With RPBE + transition-state theory with r²SCAN vibrations, we obtain for Pd2Si (P-62m) (0.2 at.% excess Si) (remark: the same calculation in r2SCAN missed its lab check on diffusion in compounds; the vibrations may not be converged with the k-points; the crystal distorts easily, so it may depend on the cell; may be far off, as the crystal is nearly unstable; a lower path may exist) a log10 of the mass-transport (not tracer) diffusion coefficient of Pd in cm²/s at 100 °C in the basal plane of -21.7, a log10 of the mass-transport (not tracer) diffusion coefficient of Pd in cm²/s at 300 °C in the basal plane of -16.5 and a log10 of the mass-transport (not tracer) diffusion coefficient of Pd in cm²/s at 400 °C in the basal plane of -15.0.
Experiment gives Ni3Al (Pm-3m) a formation enthalpy of -153.1 kJ/mol (cubic, 298 K). With PBEsol on rescaled r²SCAN geometries, we obtain for trinickel aluminide (Pm$\bar{3}$m, #221) (remark: run without spin, though r2SCAN would give the crystal moments) a ΔH$_f$ of -0.45 eV/atom.